Computed values

We ran PET-OMAD-S (machine-learned potential) on LuGa2AlO6 (space group Cm) (+3% biaxial strain in the (001) plane, other dimensions held) and found that its E_strain is 19.96 meV/atom and its ⟨σ∥⟩ (tension positive) is 8.504 GPa. When Ge7C5 (space group R3, #146) is calculated with PET-OMat-S (machine-learned potential), the elastic stiffness coefficient c44 is 72.65 GPa, the VRH Poisson's ratio is 0.180, the Vickers hardness HV from an empirical formula is 14.92 GPa, the longitudinal wave velocity of the polycrystalline aggregate is 6.730 km s⁻¹, the isotropic aggregate VS is 4.203 km s⁻¹ and the ΘD (elastic) is 571.2 K.